Computed values

We ran r²SCAN on LaFeGeN (P4/nmm) and found that its normalized volume derivative of the magnetic moment, (V/M)(dM/dV) is 1.35 and its K is 120 GPa.